Calculated properties

When an O atom (bonded to 2 In and 1 Ga at 1.88 to 2.13 Å) in InGaZnO4 (amorphous, low density, 5.53 g/cm³) (defect-free, quenched sample 4) is calculated with LAK on r2SCAN geometries (remark: such values missed their lab check; a learned potential made the glass), the quadrupole coupling C_Q of ¹⁷O is 4.10 MHz.